Q: What does DFT (PBE) give for MnZn3 (space group Pm-3m) (remark: not the ground state)?
A: The magnetization M is 0.66 Bohr magnetons per atom.

Task: estimate the r2SCAN meta-GGA result for ordered Co2Ge0.5Si0.5 (space group Pmc2_1) (FM state).
Answer: magnetization M 0.52 Bohr magnetons per atom

Q: What does DFT (PBEsol) give for DyPtBi (space group F-43m)?
A: The magnetization M is 1.62 Bohr magnetons per atom.

Task: estimate the DFT (PBE) result for Ni7Au (space group P4/mmm) (ε_biax = -3% in the (001) plane).
Answer: magnetization M 0.50 Bohr magnetons per atom

Q: What does optB86b-vdW give for FeSb3 (space group Im-3) (in the RhSb3 lattice)?
A: The magnetization M is 0.25 Bohr magnetons per atom.

Q: What does DFT (PBE) give for Li2TaOsO6 (space group R3) (ε_biax = -2.4% in the (0001) plane)?
A: The magnetization M is 0.28 Bohr magnetons per atom.

Task: estimate the DFT (PBE) result for ThCr2Si2-type PrCo2Si2 (space group I4/mmm) (+0.8% biaxial strain in the (001) plane) (remark: doubtful).
Answer: magnetization M 0.27 Bohr magnetons per atom

Q: What does PBE+D3(BJ) give for VWSe4 (space group P-6m2) (on the lattice of TaWSe4)?
A: The magnetization M is 0.15 Bohr magnetons per atom.

Q: What does r2SCAN meta-GGA give for Li3Cr2SbO6 (space group C2/m)?
A: The magnetization M is 0.00 Bohr magnetons per atom.

Task: estimate the r2SCAN meta-GGA result for Na5Fe2Cr5O12 (space group C2).
Answer: magnetization M 0.13 Bohr magnetons per atom

Q: What does DFT (PBE) give for Fe3Pt2Ni3 (space group Pmmm) (-0.5% biaxial strain in the (010) plane)?
A: The magnetization M is 1.41 Bohr magnetons per atom.

Q: What does DFT (PBE) give for double perovskite Ba2CoMoO6?
A: The magnetization M is 0.30 Bohr magnetons per atom.

Task: estimate the DFT (PBE) result for Cu2CoSiS4 (space group I-42m) (remark: not the ground state).
Answer: magnetization M 0.37 Bohr magnetons per atom

Q: What does DFT (PBE) give for cubic Sr2FeMoO6 (at a pressure of 4.5 GPa)?
A: The magnetization M is 0.40 Bohr magnetons per atom.
When Sr2FeMoO6 (I4/m) at ambient pressure is measured, the saturation moment per atom is 0.3 μB (magnetization).

Q: What does r2SCAN meta-GGA give for YMn2GeC (space group Cmcm) (spins alternating (100) planes)?
A: The magnetization M is 0.00 Bohr magnetons per atom.

Q: What does DFT (PBEsol) give for Cr2Nb2C3 (space group I4/mmm)?
A: The magnetization M is 0.15 Bohr magnetons per atom.

Q: What does DFT (PBEsol) give for rhombohedral LaFeO3 (ε_biax = -4.5% in the (0001) plane)?
A: The magnetization M is 0.00 Bohr magnetons per atom.
Measurements on unstrained LaFeO3 (orthorhombic perovskite, Pnma) find a saturation moment per atom of 0.0088 μB (single crystal, in a saturating field, weak ferromagnetic moment of canted antiferromagnet).

Q: What does r2SCAN meta-GGA give for MnSe2O6 (space group P2_1/c)?
A: The magnetization M is 0.33 Bohr magnetons per atom.

Task: estimate the DFT (PBE) result for B2 TiCu (in the TiRu lattice).
Answer: magnetization M 0.45 Bohr magnetons per atom

Task: estimate the DFT (PBE) result for B2 CoFe (space group Pm-3m).
Answer: magnetization M 2.22 Bohr magnetons per atom
In the lab, it shows a saturation moment per atom of 2.5 μB (0 K).

Q: What does revPBE give for Mn2Ir3Cu3 (space group P-4m2) (at a pressure of 15 GPa)?
A: The magnetization M is 0.79 Bohr magnetons per atom.

Q: What does PBE+U give for LiFeSO4 (space group Cmcm)?
A: The magnetization M is 0.00 Bohr magnetons per atom.

Task: estimate the DFT (PBE) result for L12 Pt3Mn (space group Pm-3m) (opposite spins on successive (110) layers).
Answer: magnetization M 0.00 Bohr magnetons per atom
When Pt3Mn (Cu3Au type, Pm-3m) is measured, the saturation moment per atom is 1.03 μB (77 K).

Task: estimate the DFT (PBE) result for EuCO3 (space group R3m) (at 6 GPa).
Answer: magnetization M 1.40 Bohr magnetons per atom